Formula	System	Theory	Remark	Result
wurtzite GaN	Ru_{Ga}, charge -1, spin 2, about Cs symmetry, nucleus: Ga with 4 N at 1.90 to 1.96 Å, 3.24 Å from the atom with the most spin, mean of 2 alike	PBEsol on HSE06 geometries	the ground state is unsure	⁶⁹Ga quadrupolar coupling constant CQ -10.2 MHz; N↑ − N↓ in the atom's Voronoi cell 0.012 electrons
β-Ga2O3	Fe_{Ga}, charge -1, spin 2, on the Ga site with 6 O at a mean 2.00 Å, about Cs symmetry, nucleus: Ga with 4 O at 1.81 to 1.87 Å, 3.34 Å from the atom with the most spin, mean of 2 alike	hybrid DFT (HSE06)	-	⁶⁹Ga quadrupolar coupling constant CQ 19.1 MHz; EFG asymmetry (Vxx − Vyy)/Vzz 0.09; N↑ − N↓ in the atom's Voronoi cell 0.005 electrons; PAW-sphere s spin population of the atom 0.002 electrons; site-projected net spin of p character (PAW sphere) 0.002 electrons; atomic d spin population ρd (PAW sphere) 0.001 electrons